Calculated properties

The band of the O-H stretch of weakly hydrogen-bonded OH bonded to Si (one mode per cell) at the reacting site before the step O-Hf(C5H5)(NMe2)(OH)* + H2O → O-Hf(C5H5)(OH)2* + HNMe2 (earlier: HfCp(NMe2)3 binds at O-H and loses NMe2 as HNMe2, then H2O replaces the grafted group's NMe2 with OH, releasing HNMe2) on hydroxylated (101) face of α-cristobalite SiO$_2$ with 4.9 OH nm⁻² present as single silanols (cell area 1.6 nm²) was studied in GGA-PBEsol (remark: not checked against measurements; rough, from few k-points), where its in-plane IR intensity per cell (x + y) equals 420 km/mol.
The band of the antisymmetric Ti-Cl stretch of Cl bonded to Rh and Ti (one mode per cell) at the reacting site after the step TiCl3* → TiCl2* + Cl* (earlier: TiCl4 dissociates at its bond to Cl) on bare Rh(111) (1.0 nm² cell) was studied in r2SCAN+rVV10 (remark: not checked against measurements; the product may have lower forms), where its out-of-plane IR intensity per cell equals 0.0 km/mol.
The band of the rock of CH3 bonded to C (the highest in wavenumber of 3 such; one mode per cell) at the reacting site after the step O-AlMe(OiPr)* + H2O → O-Al(OH)(OiPr)* + CH4 (earlier: AlMe2(OiPr) monomer binds at O-H and loses Me as CH4) on amorphous InGaZnO$_4$ with 6.9 OH/nm² (cell area 1.2 nm²) was studied in r2SCAN+rVV10 (remark: not checked against measurements; one small patch, and a learned potential made the glass; the product may have lower forms), where its out-of-plane IR intensity per cell equals 0.0 km/mol.
The band of the O-H stretch of hydrogen-bonded OH bonded to Si (3 modes per cell) at the reacting site before the step O-H* + HfCl4 → O-HfCl3* + HCl on β-Si$_3$N$_4$(0001) (OH: 6.0 nm⁻², NH: 6.0 nm⁻²) (cell area 1.5 nm²) was studied in rev-vdW-DF2 (remark: not checked against measurements), where its out-of-plane IR intensity per cell equals 19 km/mol.
The band of the symmetric Ge-Cl stretch of Cl bonded to Ge (mixed with the Ge-Si stretch of Si bonded to Ge and three Si; motion of the slab's own bonds; one mode per cell) at the reacting site after the step GeCl4(g) → GeCl3* + Cl* (at two bonded surface atoms (bare Si and bare Si)) on otherwise H-covered Si(110) (1.3 nm² cell) was studied in r2SCAN+rVV10 (remark: not checked against measurements; the product may have lower forms; less sure, as it couples to atoms that were held), where its out-of-plane IR intensity per cell equals 7.5 km/mol.
The band of the rock of CH3 bonded to N (mixed with the N-C stretch of CH2 bonded to C and N; rock of CH3 bonded to C; the higher in wavenumber of 2 such; 3 modes per cell) at the reacting site after the step O-H* + Hf(NEtMe)4 → O-Hf(NEtMe)3* + HNEtMe on Ge(100)-(2×1), with one OH and one H on each dimer, and every OH on the same side of the row (1.3 nm² cell) was studied in GGA-PBEsol (remark: not checked against measurements; the product may have lower forms; rough, from few k-points), where its in-plane IR intensity per cell (x + y) equals 260 km/mol.
Within rev-vdW-DF2, the band of the C-H stretch of CH3 bonded to C (the higher in wavenumber of 2 such; one mode per cell) at the reacting site after the step ZnEt2 → ZnEt* + Et* on Ru(0001) with 0.25 ML of O in hcp hollows, (2×2) (cell area 1.0 nm²) (remark: not checked against measurements; the product may have lower forms) is found to have an out-of-plane IR intensity per cell of 2.5 km/mol.
The band of the Ge-H stretch of GeH3 bonded to Ir (2 modes per cell) at the reacting site after the step GeH4 → GeH3* + H* on bare Ir(111) (1.0 nm² cell) was studied in r2SCAN+rVV10 (remark: not checked against measurements; the product may have lower forms), where its out-of-plane IR intensity per cell equals 27 km/mol.